Calculated properties

- Li3Mn2USe6 (C2/m): r2SCAN ΔHf -1.28 eV per atom
- Sc3RuPd2Ge3 (Amm2): r2SCAN imaginary part of the dielectric constant due to interband transitions at 3 eV 14, imaginary part of the dielectric constant due to interband transitions at 5 eV 8.8
- Y2TiRh2 (C2/c): r2SCAN Fermi-level density of states 0.81 per eV per atom
- ScInBr4 (C2/m): HSE06 calculated band gap Eg 2.32 eV
- Pd6SnBi (P4/mmm): r2SCAN closest Pd–Pd contact distance 2.81 Å, shortest Pd–Sn bond length 2.81 Å, shortest Pd–Bi bond length 2.87 Å
- AuZn11In (C2/m): r2SCAN average QTAIM charge of Au -0.97 e, average QTAIM charge of Zn 0.06 e, average QTAIM charge of In 0.27 e
- Ba2PoF2 (I4/mmm): r²SCAN+rVV10 Ba 5p electron count per atom (filled states) 6.0, Ba 5p-band center vs. VBM (occupied states) -12.85 eV, Po 6p electron count per atom (filled states) 5.3, Po 6p-band center vs. VBM (occupied states) -1.08 eV, F 2p electron count per atom (filled states) 5.7, F 2p-band center vs. VBM (occupied states) -5.41 eV
- CuAu14Al (Amm2): r2SCAN Fermi-level density of states 0.29 per eV per atom